Q: What does r2SCAN+rVV10 give for Sr6PdN in C2/m?
A: The 44 component of the elastic stiffness tensor in Voigt notation is 9.9 GPa, the 55 component of the elastic stiffness tensor in Voigt notation is 15.4 GPa, the 66 component of the elastic stiffness tensor in Voigt notation is 9.2 GPa, the 15 component of the elastic stiffness tensor in Voigt notation is 0.9 GPa, the 25 component of the elastic stiffness tensor in Voigt notation is 0.0 GPa and the 35 component of the elastic stiffness tensor in Voigt notation is 0.8 GPa.

Q: What does DFT-r2SCAN give for Ir$_3$PtAl$_4$ in P4/mmm?
A: The 11 component of the elastic stiffness tensor in Voigt notation is 429 GPa, the 12 component of the elastic stiffness tensor in Voigt notation is 112 GPa, the 13 component of the elastic stiffness tensor in Voigt notation is 194 GPa, the 33 component of the elastic stiffness tensor in Voigt notation is 277 GPa, the 44 component of the elastic stiffness tensor in Voigt notation is 117 GPa and the 66 component of the elastic stiffness tensor in Voigt notation is 118 GPa.

Q: What does DFT-r2SCAN give for Ca$_2$ZnF$_6$ in P2$_1$/c?
A: The 44 component of the elastic stiffness tensor in Voigt notation is 27.1 GPa, the 55 component of the elastic stiffness tensor in Voigt notation is 21.7 GPa, the 66 component of the elastic stiffness tensor in Voigt notation is 38.8 GPa, the 15 component of the elastic stiffness tensor in Voigt notation is -10.7 GPa, the 25 component of the elastic stiffness tensor in Voigt notation is 2.4 GPa and the 35 component of the elastic stiffness tensor in Voigt notation is -2.2 GPa.

Q: What does DFT-r2SCAN give for La$_3$Ni$_2$Ge$_2$ in Immm?
A: The 44 component of the elastic stiffness tensor in Voigt notation is 7.0 GPa, the 55 component of the elastic stiffness tensor in Voigt notation is 22.0 GPa and the 66 component of the elastic stiffness tensor in Voigt notation is 41.3 GPa.

Task: estimate the r2SCAN+rVV10 result for Ba$_4$Tb$_2$Cd$_3$S$_{10}$ in Cmc2$_1$.
Answer: 44 component of the elastic stiffness tensor in Voigt notation 21.3 GPa, 55 component of the elastic stiffness tensor in Voigt notation 32.1 GPa and 66 component of the elastic stiffness tensor in Voigt notation 28.5 GPa

Q: What does DFT-r2SCAN give for Ca$_5$Pd$_6$Ge$_6$ in Im-3m?
A: The 11 component of the elastic stiffness tensor in Voigt notation is 148 GPa, the 12 component of the elastic stiffness tensor in Voigt notation is 45.6 GPa and the 44 component of the elastic stiffness tensor in Voigt notation is 41.3 GPa.

Q: What does r2SCAN+rVV10 give for MnSbSe$_2$I in C2/m?
A: The 11 component of the elastic stiffness tensor in Voigt notation is 57.1 GPa, the 12 component of the elastic stiffness tensor in Voigt notation is 29.9 GPa, the 13 component of the elastic stiffness tensor in Voigt notation is 16.2 GPa, the 22 component of the elastic stiffness tensor in Voigt notation is 83.7 GPa, the 23 component of the elastic stiffness tensor in Voigt notation is 23.0 GPa and the 33 component of the elastic stiffness tensor in Voigt notation is 53.9 GPa.

Q: What does DFT-r2SCAN give for Ba2SnSbO6 in Fm-3m?
A: The 11 component of the elastic stiffness tensor in Voigt notation is 271 GPa, the 12 component of the elastic stiffness tensor in Voigt notation is 85.7 GPa and the 44 component of the elastic stiffness tensor in Voigt notation is 84.4 GPa.

Q: What does r2SCAN+rVV10 give for C5H8N2O3 in P21?
A: The 44 component of the elastic stiffness tensor in Voigt notation is 9.1 GPa, the 55 component of the elastic stiffness tensor in Voigt notation is 8.5 GPa, the 66 component of the elastic stiffness tensor in Voigt notation is 7.7 GPa, the 15 component of the elastic stiffness tensor in Voigt notation is 6.0 GPa, the 25 component of the elastic stiffness tensor in Voigt notation is 4.7 GPa and the 35 component of the elastic stiffness tensor in Voigt notation is 3.0 GPa.

Task: estimate the DFT-r2SCAN result for La$_4$Pt$_3$Au$_5$ in Pm.
Answer: 11 component of the elastic stiffness tensor in Voigt notation 120 GPa, 12 component of the elastic stiffness tensor in Voigt notation 87.5 GPa, 13 component of the elastic stiffness tensor in Voigt notation 64.8 GPa, 22 component of the elastic stiffness tensor in Voigt notation 128 GPa, 23 component of the elastic stiffness tensor in Voigt notation 88.8 GPa and 33 component of the elastic stiffness tensor in Voigt notation 150 GPa

Q: What does r2SCAN+rVV10 give for C$_2$H$_{13}$NO$_{12}$Se$_2$U in P-1?
A: The 45 component of the elastic stiffness tensor in Voigt notation is -1.6 GPa, the 46 component of the elastic stiffness tensor in Voigt notation is 0.6 GPa and the 56 component of the elastic stiffness tensor in Voigt notation is -0.8 GPa.

Q: What does r2SCAN+U give for CoP$_2$O$_7$ in P-1?
A: The 45 component of the elastic stiffness tensor in Voigt notation is -21.0 GPa, the 46 component of the elastic stiffness tensor in Voigt notation is -12.1 GPa and the 56 component of the elastic stiffness tensor in Voigt notation is 18.7 GPa.

Q: What does DFT-r2SCAN give for MnCo$_3$Al$_4$ in P4/mmm?
A: The 11 component of the elastic stiffness tensor in Voigt notation is 226 GPa, the 12 component of the elastic stiffness tensor in Voigt notation is 100 GPa, the 13 component of the elastic stiffness tensor in Voigt notation is 92.3 GPa, the 33 component of the elastic stiffness tensor in Voigt notation is 250 GPa, the 44 component of the elastic stiffness tensor in Voigt notation is 148 GPa and the 66 component of the elastic stiffness tensor in Voigt notation is 149 GPa.

Q: What does DFT-r2SCAN give for Ti$_3$NiPd$_3$As$_4$ in Pm?
A: The 11 component of the elastic stiffness tensor in Voigt notation is 176 GPa, the 12 component of the elastic stiffness tensor in Voigt notation is 106 GPa, the 13 component of the elastic stiffness tensor in Voigt notation is 97.6 GPa, the 22 component of the elastic stiffness tensor in Voigt notation is 207 GPa, the 23 component of the elastic stiffness tensor in Voigt notation is 122 GPa and the 33 component of the elastic stiffness tensor in Voigt notation is 248 GPa.

Q: What does DFT-r2SCAN give for Sr$_2$IrPtAl$_4$ in Amm2?
A: The 11 component of the elastic stiffness tensor in Voigt notation is 127 GPa, the 12 component of the elastic stiffness tensor in Voigt notation is 61.0 GPa, the 13 component of the elastic stiffness tensor in Voigt notation is 36.4 GPa, the 22 component of the elastic stiffness tensor in Voigt notation is 163 GPa, the 23 component of the elastic stiffness tensor in Voigt notation is 21.2 GPa and the 33 component of the elastic stiffness tensor in Voigt notation is 87.9 GPa.

Task: estimate the DFT-r2SCAN result for Ca$_2$HgO$_2$Cl$_2$ in C2/m.
Answer: 11 component of the elastic stiffness tensor in Voigt notation 123 GPa, 12 component of the elastic stiffness tensor in Voigt notation 25.5 GPa, 13 component of the elastic stiffness tensor in Voigt notation 35.6 GPa, 22 component of the elastic stiffness tensor in Voigt notation 82.2 GPa, 23 component of the elastic stiffness tensor in Voigt notation 32.5 GPa and 33 component of the elastic stiffness tensor in Voigt notation 76.6 GPa